DFT results

HSE06 ΔSCF on r2SCAN geometries predicts that Ge on Si's site next to Se on Si's site in diamond cubic Si (Fd-3m) (charge +2, atom: Se with 3 Si at 2.49 Å and 1 Ge at 2.62 Å, part of the defect) (remark: such values missed their lab check, which had only other elements; one k-point can split like atoms by about 0.3 eV; less sure, as charge may have moved towards the hole) has a Se 3d core-level binding energy shift relative to substitutional Se on the Si site in charge state 0 of 1.30 eV.

r2SCAN ΔSCF predicts that the point defect Cl_Se in 2H-tungsten diselenide (P6_3/mmc) (2H polytype, at the measured lattice, charge +1, atom: Se with 3 W at 2.53 Å and 1 Cl at 3.24 Å, 3.2 Å from the defect) (remark: such values missed their lab check, which had only other elements) has an EB(Se 3d) − EB(Se 3d, perfect crystal) of 0.46 eV, an initial-state contribution to the Se 3d core-level shift relative to the perfect crystal of 0.46 eV and a core-hole screening component of the selenium 3d XPS chemical shift vs. the defect-free crystal of 0.00 eV.

PBEsol ΔSCF on HSE06+D3(BJ) geometries gives a Se atom (bonded to 3 W at 2.51 to 2.52 Å; 1.6 Å into the monolayer WSe2 from the interface) in a stack of amorphous HfO2 on monolayer WSe2 (remark: atoms' shifts narrowly missed their lab check; one small model of the interface) a core-level Se 3d binding-energy shift (relative to the mean line inside the monolayer WSe2) of 0.01 eV, an initial-state part of the Se 3d shift (relative to the mean line inside the monolayer WSe2) of 0.01 eV and a final-state (screening) part of the Se 3d shift (relative to the mean line inside the monolayer WSe2) of 0.00 eV.

HSE06 ΔSCF on r2SCAN geometries predicts that the point defect Se_O in InGaZnO4 (IGZO) (P2/m) (Ga and Zn ordered in rows, charge +4, on the O site with 1 Ga at 1.94 Å and 3 In at 2.21 to 2.23 Å, atom: Se with 2 O at 1.78 to 1.85 Å, 3 In at 2.52 to 3.09 Å, 1 Ga at 2.77 Å and 1 Zn at 2.83 Å, part of the defect) (remark: such values missed their lab check, which had only other elements) has a Se 3d core-level binding energy shift relative to substitutional Se on the O site in charge state 0 of 4.91 eV.

r2SCAN ΔSCF predicts that the point defect Se_C in cubic diamond (carbon) (charge 0, atom: Se with 7 C at 1.83 to 2.38 Å, part of the defect) (remark: such values missed their lab check, which had only other elements) has a Se 3d core-level binding energy shift relative to substitutional Se on the C site in charge state +2 of -4.84 eV, a Se 3d BE shift due to initial-state effects, relative to the Se-on-C defect at q = +2 of -4.56 eV and a final-state relaxation contribution to the Se 3d BE shift (reference: Se on the C sublattice at charge +2) of -0.28 eV.